Q: What does PBEsol give for Er substituting for Ta in TaTe4 (C2/c) (1 in 6) (remark: doubtful)?
A: The total magnetic moment per cell is 2.775 μB and the maximum site-projected spin moment is 2.641 μB.

Q: What does HSE06 give for substitutional Mn on the Ti site (Mn_Ti) (site 1 of 2) in CrN7Ti4Zr2 (I4/mmm) (with 25% manganese) (remark: not the ground state)?
A: The total magnetic moment per cell is 7.046 μB and the maximum site-projected spin moment is 4.117 μB.

Q: What does PBEsol give for neutral interstitial Sr (Sr_i) in CdCl6Cs2Sr (Fm-3m) (calculated in a cell of 30 atoms)?
A: The total magnetic moment per cell is 0.002 μB and the maximum site-projected spin moment is 0.247 μB.

Task: estimate the SOGGA result for substitutional Ti on the Mo site (Ti_Mo) in CsMo3S3 (P6_3/m) (substitution level 1/12) (remark: doubtful: the moment doesn't fit the electron count, so bands are partly filled on this k-mesh).
Answer: total magnetic moment per cell 0.666 μB and maximum site-projected spin moment 0.201 μB

Q: What does AM05 give for substitutional In on the Ge site (In_Ge) (site 12 of 12) in Ge12Si3Sn (Pm) (substitution level 1/24) (remark: doubtful)?
A: The total magnetic moment per cell is 0.001 μB and the maximum site-projected spin moment is 0.000 μB.

Task: estimate the PBEsol result for substitutional C on the N site (C_N) (4-fold site) in LaN2OTa (Pmc2_1) (substitution level 1/16).
Answer: total magnetic moment per cell 1 μB and maximum site-projected spin moment 0.368 μB

Q: What does PBEsol+SOC give for a neutral Ge vacancy in AgRhGeS4 (Imma) (28-atom cell) (remark: doubtful: the moment doesn't fit the electron count, so bands are partly filled on this k-mesh)?
A: The total magnetic moment per cell is 1.026 μB, the maximum site-projected spin moment is 0.180 μB and the magnitude of the largest atomic orbital magnetic moment is 0.005 μB.

Q: What does PBEsol+U give for Ir substituting for Ga in InGaZnO4 (R3m) (1 in 4)?
A: The total magnetic moment per cell is 2.031 μB.